Computed values

NpIn$_2$O$_6$ (P4$_2$/mnm, No. 136) by r²SCAN shifted to the HSE06 gap -> refractive index at 589 nm (across c) 2.15, refractive index at 589 nm (along c) 2.25
Np$_2$BaCs$_2$O$_7$ (I4/mmm, No. 139) by r²SCAN shifted to the HSE06 gap -> refractive index at 589 nm (across c) 1.97, refractive index at 589 nm (along c) 2.02
Al$_4$Ga$_2$O$_9$ (P-3c1, No. 165) by r²SCAN shifted to the HSE06 gap -> refractive index at 589 nm (across c) 1.80, refractive index at 589 nm (along c) 1.78
C$_9$H$_{24}$Al$_2$N$_2$ (P2/c, No. 13) by r²SCAN+rVV10 shifted to the HSE06 gap -> refractive index at 589 nm (at 7° from a) 1.61, refractive index at 589 nm (nearly perpendicular to the ab plane) 1.62, refractive index at 589 nm (along b) 1.62
Mn3Cr2Nb(PO4)6 (P1) by r²SCAN+U shifted to the HSE06 gap -> refractive index at 589 nm (at 46° from b) 1.30, refractive index at 589 nm (at 27° from a) 1.43, refractive index at 589 nm (at 36° from c) 1.87
ThGaKBr$_6$ (P-31c, No. 163) by r²SCAN+rVV10 shifted to the HSE06 gap -> refractive index at 589 nm (across c) 1.91, refractive index at 589 nm (along c) 1.84
Pb2(SO4)F2 (C2/c) by r²SCAN shifted to the HSE06 gap with spin–orbit coupling -> refractive index at 589 nm (along b) 1.94, refractive index at 589 nm (at 3° from c) 1.94, refractive index at 589 nm (nearly perpendicular to the bc plane) 1.96 [experiment: refractive index = 1.897 (grandreefite, single crystal, at 589 nm, greatest principal value)]
GaYO$_3$ (C2/c, No. 15) by r²SCAN shifted to the HSE06 gap -> refractive index at 589 nm (at 4° from a) 1.84, refractive index at 589 nm (along b) 1.85, refractive index at 589 nm (nearly perpendicular to the ab plane) 1.89
Cr$_2$O$_5$P (C2/c, No. 15) by r²SCAN+U shifted to the HSE06 gap -> refractive index at 589 nm (at 25° from a) 1.92, refractive index at 589 nm (at 55° from c) 1.99, refractive index at 589 nm (along b) 2.17
EuAsO2I (P21/m) by r²SCAN shifted to the HSE06 gap -> refractive index at 589 nm (at 6° from c) 2.20, refractive index at 589 nm (nearly perpendicular to the bc plane) 2.29, refractive index at 589 nm (along b) 2.38
Bi$_3$ScBa$_3$ (Cmce, No. 64) by r²SCAN+rVV10 shifted to the HSE06 gap -> refractive index at 589 nm (along a) 3.51, refractive index at 589 nm (along b) 3.94, refractive index at 589 nm (along c) 3.56
LaBaBS$_4$ (P2$_1$/m, No. 11) by r²SCAN shifted to the HSE06 gap -> refractive index at 589 nm (at 54° from c) 2.44, refractive index at 589 nm (along b) 2.45, refractive index at 589 nm (at 35° from a) 2.50